| crystal | space group | theory | result |
|---|---|---|---|
| La2Pt3Ge4Si | P-4m2 | DFT-r2SCAN | N(EF) 0.35 per eV per atom |
| Ti₄Pd₃Al₂ | C2/m | DFT-r2SCAN | shear modulus G 46.6 GPa; E-modulus 126 GPa; Poisson's coefficient ν 0.35; mass density 6.73 g/cc; incompressibility K 141 GPa; A^U 6.2 |
| CePdGe | P6₃/mmc | DFT-HSE06 | theoretical E_gap 0.00 eV |
| Ag2Au5Sb | Cmmm | DFT-r2SCAN | number of electrons in occupied 5p states per Sb atom 3.5; occupied Sb 5p band center relative to the Fermi level -4.05 eV |
| strontium trisulfide (SrS₃) | Aea2 | DFT-HSE06 | theoretical smallest direct gap 2.02 eV; theoretical electronic band gap Eg with SOC included 2.02 eV |
| C₁₂H₁₁IN₂S | Cc | r2SCAN+rVV10 | distance between the nearest carbon and hydrogen atoms 1.08 Å; distance between the nearest carbon and nitrogen atoms 1.33 Å; C–C nearest-neighbor distance 1.35 Å; distance between the nearest carbon and sulfur atoms 1.71 Å; distance between the nearest hydrogen and iodine atoms 2.85 Å |
| Zr₃Ti₄As₄ | Immm | DFT-r2SCAN | number of electrons in occupied 4d states per Zr atom 3.2; occupied Zr 4d band center relative to the Fermi level -2.22 eV; number of electrons in occupied 3d states per Ti atom 3.0; occupied Ti 3d band center relative to the Fermi level -1.59 eV; number of electrons in occupied 4s states per As atom 1.5; occupied As 4s band center relative to the Fermi level -11.94 eV |
| Cr2RuRh | Pmmn | DFT-r2SCAN | slope of ln(magnetic moment) vs. ln(volume) 1.52; incompressibility K 196 GPa |
| BaPd₄Si₄ | I4/m | DFT-r2SCAN | plasma frequency 1.89 eV; square root of the mean-square Fermi velocity 3.83 ×10⁵ m/s; ρλ 64.6 ×10⁻¹⁶ Ω m²; minimum unscreened plasma frequency 1.57 eV; largest intraband plasma frequency 2.40 eV; electrical resistivity times electron mean free path (ρ·λ) for transport along the best axis 42.5 ×10⁻¹⁶ Ω m² |
| Hf₃Ta₃FeGa₂ | P6̄2m | DFT-r2SCAN | theoretical electronic band gap Eg with SOC included 0.00 eV |
| BaSrCaWO₆ | P1̄ | DFT-r2SCAN | ⟨q_Bader⟩(Ba) 1.59 e; ⟨q_Bader⟩(Sr) 1.65 e; ⟨q_Bader⟩(Ca) 1.57 e; ⟨q_Bader⟩(W) 3.14 e; ⟨q_Bader⟩(O) -1.32 e |
| ScTi₂Al₅ | I4/mmm | DFT-r2SCAN | real part of the dielectric function at 633 nm -2.0; imaginary permittivity ε″ at 633 nm 23 |
| Sm₃Au₃Sb₄ | I4̄3d | r2SCAN+rVV10 | number of electrons in occupied 5d states per Sm atom 2.2; normalized first moment of the occupied Sm 5d projected density of states about the VBM -2.55 eV; number of electrons in occupied 5d states per Au atom 9.6; normalized first moment of the occupied Au 5d projected density of states about the VBM -5.14 eV; number of electrons in occupied 5s states per Sb atom 1.6; normalized first moment of the occupied Sb 5s projected density of states about the VBM -9.17 eV |
| CsRb3K2Bi2 | P3m1 | r2SCAN+rVV10 | hole effective mass in the ab plane 2.9 m₀; hole mass parallel to the c-axis 3.3 m₀ |
| alpha-CsHF2 | I4/mcm | DFT-HSE06 | theoretical E_gap 8.62 eV |
| TaMo₃ | P4/nmm | DFT-r2SCAN | real part of the dielectric function at 633 nm -1.2; imaginary permittivity ε″ at 633 nm 29 |
| Ir₅AuZn₆ | Immm | DFT-r2SCAN | ⟨q_Bader⟩(Ir) -0.65 e; ⟨q_Bader⟩(Au) -0.46 e; ⟨q_Bader⟩(Zn) 0.62 e |
| Zr₆PdTe₂ | P6̄2m | DFT-r2SCAN | ⟨q_Bader⟩(Zr) 0.96 e; ⟨q_Bader⟩(Pd) -2.27 e; ⟨q_Bader⟩(Te) -1.74 e |
| FeCo₄ | I4/mmm | DFT-r2SCAN | principal EFG component Vzz at the Fe site 0.41 ×10²¹ V/m²; Fe quadrupolar asymmetry parameter ηQ 0.00 |
| Na₄LiCuF₈ | Cmmm | DFT-r2SCAN | electron effective mass me* along the b direction 38 m₀; me* along a 43 m₀ |
| NbWMo2 | P4/mmm | DFT-r2SCAN | C_abs/V of a small sphere in water (400–700 nm) 11 μm²/μm³; C_abs/V of a small sphere in water (700–1350 nm) 3.9 μm²/μm³ |
| Lu₅Rh₃ | P6₃/mcm | DFT-r2SCAN | 5d-projected local density of states at the Fermi level per eV per lutetium atom 0.62; 4f-projected local density of states at the Fermi level per eV per lutetium atom 0.003; 4d-projected local density of states at the Fermi level per eV per rhodium atom 0.26 |
| L12 Pd₃Cu | - | DFT-r2SCAN | ε2 at 3 eV excluding the intraband (Drude) term 9.4; ε2 at 5 eV excluding the intraband (Drude) term 5.6 |
| Ca₄PdN | C2/c | DFT-r2SCAN | R(450 nm) 26 %; R(550 nm) 35 %; R(633 nm) 41 %; R(650 nm) 44 % |
| Y₂AlGe₂ | P4/mbm | DFT-r2SCAN | mean imaginary part of the interband dielectric function from 800 to 2500 nm 24 |
| K₃PaSn₂S₆ | C2/m | r2SCAN+rVV10 shifted to the HSE06 gap | long-wavelength limit of the optical refractive index n∞ 2.48; electronic contribution to the dielectric constant 6.13; n(589 nm) 2.69; birefringence Δn at long wavelengths 0.328; birefringence Δn at 589 nm 0.460; lowest photon energy with direct absorption coefficient α_dir ≥ 1 μm⁻¹ 2.60 eV |
| Ba₂CuAu₃Bi₄ | P4̄m2 | r2SCAN+rVV10 | number of electrons in occupied 5p states per Ba atom 6.0; occupied Ba 5p band center relative to the Fermi level -14.07 eV; number of electrons in occupied 3d states per Cu atom 9.8; occupied Cu 3d band center relative to the Fermi level -2.68 eV; number of electrons in occupied 5d states per Au atom 9.7; occupied Au 5d band center relative to the Fermi level -4.80 eV |
| Sc₂HfCo₂ | C2/c | DFT-r2SCAN | CIE 1976 lightness 80; CIELAB a* -2; color parameter b* 5; metric chroma C*ab 5 |
| Y₉C₄OI₈ | Pmmn | r2SCAN+rVV10 | N(EF) including spin-orbit coupling 0.23 per eV per atom |
| Ti₈C₄N₃ | C2/m | DFT-r2SCAN | V/N 10.4 Å³/atom |
| RuPd₇ | Fm3̄m | DFT-r2SCAN | plasma frequency 3.43 eV; square root of the mean-square Fermi velocity 2.27 ×10⁵ m/s; ρλ 11.4 ×10⁻¹⁶ Ω m² |
| Ti₂NbP | Cmcm | DFT-r2SCAN | mean Ti Bader volume 11.7 Å3; mean Nb Bader volume 19.1 Å3; mean P Bader volume 19.7 Å3 |